crystal; symmetry; case; method; remark; [E(slab + n F) − E(slab) − (n/2) E(F2)]/n without ZPE [eV]
cubic copper (Cu); Fm-3m; unsupported 0.76-nm-thick nanosheet with (110) faces, made, slab of 6 atomic layers, ordered F adlayer (5.5 atoms/nm²) on the top surface; RPBE on rescaled r²SCAN geometries; not checked against measurements; -2.97
cubic cobalt disilicide (CoSi2); Fm-3m; unsupported 0.71-nm-thick nanosheet with (100) faces, made, 5-atomic-layer slab, Si termination on both surfaces, ordered F overlayer adsorbed on the upper one at a coverage of 7.1 atoms/nm²; r2SCAN; not checked against measurements; -4.38
tetragonal molybdenum disilicide (MoSi2); I4/mmm; unsupported 0.68-nm-thick nanosheet with (110) faces, made, slab of 3 atomic layers, ordered F adlayer (5.6 atoms/nm²) on the top surface; PBEsol on rescaled r²SCAN geometries; not checked against measurements; -3.56
cubic nickel monoaluminide (NiAl); Pm-3m; unsupported 1.07-nm-thick nanosheet with (111) faces, made, 13-atomic-layer slab, Al termination on both surfaces, ordered F overlayer adsorbed on the upper one at a coverage of 7.1 atoms/nm²; r2SCAN; not checked against measurements; -4.46
hexagonal molybdenum phosphide (MoP); P-6m2; unsupported 0.8-nm-thick nanosheet with (0001) faces, made, 5-atomic-layer slab, Mo termination on both surfaces, ordered F overlayer adsorbed on the upper one at a coverage of 5.5 atoms/nm²; PBEsol on rescaled r²SCAN geometries; not checked against measurements; -4.15